Q: What does rMS-RPBEl give for TiSiC2 in P63mc?
A: The calculated band-gap energy is 1.1 eV.

Task: estimate the PET-OMAD-S (machine-learned potential) result for BeAg2SiS4 in I-4.
Answer: elastic stiffness c44 24.70 GPa, Hill-averaged Poisson ratio 0.361, longitudinal acoustic velocity (polycrystalline average) 5.014 km/s, transverse wave speed cT in a polycrystalline solid 2.340 km/s and elastic Debye temperature θD 296.3 K

Q: What does HSE06 give for CoSi in Immm (+3.38% shear strain between [010] and [001])?
A: The frequency of the lowest Γ-point optical mode (negative values denote imaginary frequencies) is 189.3 cm-1.

Task: estimate the r2SCAN result for Ag2MgI4 in P-42m (remark: without LO-TO splitting).
Answer: highest-frequency Γ mode without LO–TO splitting 255 cm-1